{"formula": "MgPtI6", "sg": "P312", "xc": "optB86b-vdW", "energy above the convex hull of competing phases [meV per atom]": 2}
{"formula": "Ti2AlN", "sg": "P63/mmc", "xc": "DFT-r2SCAN", "maximum zone-center phonon frequency without the nonanalytic correction [cm-1]": 600, "lowest optical phonon frequency [cm-1]": 109, "RMS phonon frequency [cm-1]": 346}
{"formula": "Ge2K2O7Pb2", "sg": "P-3", "xc": "DFT-HSE06", "ΔE_f [eV atom⁻¹]": -1.6}
{"formula": "CaFe2O4-type BaHo2O4", "xc": "DFT-r2SCAN", "remark": "4f moments left out", "net magnetic moment μ [Bohr magnetons per atom]": 0.0}
{"formula": "BrClSn", "sg": "P2_1/c", "xc": "r²SCAN+rVV10", "mass density [g/cm3]": 4.67, "cohesive energy [eV atom⁻¹]": 3.12}
{"formula": "FeNi2O6Sb", "sg": "R-3", "xc": "r²SCAN+U", "ΔE_f [eV atom⁻¹]": -1.5}
{"formula": "TaNbO5", "sg": "Cm", "xc": "r²SCAN+D4", "lowest optical phonon frequency [cm-1]": 98, "maximum phonon frequency ω_max at Γ (with NAC) [cm-1]": 1003, "summed width of the hyperbolic frequency windows [cm-1]": 807, "ω_min of the polar optical modes [cm-1]": 98}
{"formula": "Cu3K3P2", "sg": "R-3m", "xc": "an optimally tuned hybrid (PBE-based, with a spin-orbit correction)", "calculated difference between the minimum direct gap and the fundamental gap with the optimally tuned hybrid functional [eV]": 0.03}
{"formula": "As2O8RbTa", "sg": "P-3m1", "xc": "DFT-HSE06", "remark": "without LO-TO splitting", "highest optical phonon frequency at Γ [cm-1]": 1089}
{"formula": "Ir4HgP12", "sg": "Im-3", "xc": "DFT-r2SCAN", "elastic shear modulus [GPa]": 126, "E [GPa]": 307}
{"formula": "Pd3Si", "sg": "R-3c", "xc": "DFT-r2SCAN", "average C_abs/V of a small sphere in water (λ = 700–1350 nm) [μm² per μm³]": 4.1, "average C_abs/V of a small sphere in water (λ = 400–700 nm) [μm² per μm³]": 17.2}
{"formula": "cadmium indium sulfide", "sg": "I-4", "experimental value": "CdIn2S4 (spinel, Fd-3m): linear thermal expansion coefficient = 8.4 10⁻⁶/K (298 K)", "xc": "PET-OMAD, quasi-harmonic to first order (on a structure that the potential relaxed and DFT didn't)", "mean linear thermal expansivity at 300 K calculated with a machine-learned force field (MLFF) [ppm/K]": 7.1, "average coefficient of linear thermal expansion between 300 and 1000 K from a machine-learned interatomic potential [ppm/K]": 7.8, "mean Grüneisen constant at 300 K using a machine-learned force field": 0.41, "MLIP-predicted coefficient of thermal expansion α_a at 300 K [ppm/K]": 5.9, "coefficient of thermal expansion in the b direction at 300 K calculated with a machine learning interatomic potential [ppm/K]": 5.9, "axial thermal expansivity (1/c)(dc/dT) at 300 K from an ML potential [ppm/K]": 9.7}
{"formula": "Cs2LiAlBr6", "sg": "Fm-3m", "xc": "DFT-r2SCAN", "atomic volume [Å3/atom]": 31}
{"formula": "Ag3Pd2Sr", "sg": "P6/mmm", "xc": "DFT-r2SCAN", "atomic volume [Å3/atom]": 20}
{"formula": "NdPdTl", "sg": "P-62m", "xc": "DFT-r2SCAN", "mass density [g/cm3]": 10.69, "energy above the convex hull of competing phases [meV per atom]": -34, "D(E_F) [per eV per atom]": 0.70}
{"formula": "strontium niobium oxynitride", "sg": "I4cm", "xc": "a switching path (energies and Berry phases in r²SCAN)", "theoretical polarization switching field [MV/cm]": 10.0}
{"formula": "As2Cl2O3Zn", "sg": "Pnma", "xc": "r²SCAN+D4", "mass density [g/cm3]": 3.97, "energy above the convex hull of competing phases [meV per atom]": 13}
{"formula": "AlMgN3Si", "sg": "P2_1", "xc": "DFT-PBEsol", "net magnetic moment μ [Bohr magnetons per atom]": 0.0}
{"formula": "ScCu2Ga3", "sg": "P6/mmm", "xc": "DFT-r2SCAN", "net magnetic moment μ [Bohr magnetons per atom]": 0.0}
{"formula": "strontium germanate", "sg": "P-1", "xc": "G0W0 with the Bethe-Salpeter equation (from r²SCAN)", "lowest direct exciton energy (G0W0+BSE) [eV]": 5.88, "calculated electron–hole binding energy counted in the optical gap E_opt [eV]": 0.80}
{"formula": "LiGeAsTe3", "sg": "P3m1", "xc": "r²SCAN+rVV10", "lowest optical phonon frequency at Γ [cm-1]": 15, "maximum phonon frequency ω_max at Γ (with NAC) [cm-1]": 290}
{"formula": "niobium dioxyfluoride", "sg": "P3m1", "experimental value": "NbO2F (Pm-3m): density = 4 g/cm³", "xc": "DFT-r2SCAN", "mass density [g/cm3]": 3.65, "cohesive energy [eV atom⁻¹]": 6.29}
{"formula": "YSn", "sg": "Cmcm", "xc": "DFT-r2SCAN", "net magnetic moment μ [Bohr magnetons per atom]": 0.0}
{"formula": "sodium metaborate", "sg": "P2_1/c", "experimental value": "NaBO2 (hexagonal, R-3c): density = 2.46 g/cm³ (293 K)", "xc": "DFT-PBEsol", "mass density [g/cm3]": 2.44}
{"formula": "CsCuO2", "sg": "Cmcm", "xc": "DFT-r2SCAN", "net magnetic moment μ [Bohr magnetons per atom]": 0.0}
{"formula": "iridium ditelluride", "sg": "P-3m1", "experimental value": "density = 10.3 g/cm³ (X-ray density)", "xc": "DFT-r2SCAN", "mass density [g/cm3]": 9.88, "energy above the convex hull of competing phases [meV per atom]": 37, "cohesive energy [eV atom⁻¹]": 4.20, "D(E_F) [per eV per atom]": 0.60}
{"formula": "SnC2O4", "sg": "C2/c", "xc": "r²SCAN+rVV10", "ΔE_f [eV atom⁻¹]": -1.3}
{"formula": "CdGeO5Si", "sg": "C2/c", "xc": "DFT-HSE06", "calculated band gap [eV]": 3.9}
{"formula": "potassium tritelluride", "sg": "Pnma", "xc": "DFT-r2SCAN", "static dielectric constant κ": 13}
{"formula": "O3Si2Te", "sg": "Ima2", "xc": "DFT-r2SCAN", "mass density [g/cm3]": 3.06, "energy above the convex hull of competing phases [meV per atom]": 102, "cohesive energy [eV atom⁻¹]": 5.54}
{"formula": "ClLa3O8Si2", "sg": "C2/c", "xc": "DFT-r2SCAN", "net magnetic moment μ [Bohr magnetons per atom]": 0.0}
{"formula": "As2BaCoRu", "sg": "I-4m2", "xc": "DFT-r2SCAN", "atomic volume [Å3/atom]": 20}